DFT results

According to PET-MAD-S 1.6+D3(BJ) (machine-learned potential), BiSc2N3 (space group Immm) has a volume of 13 Å³ per atom.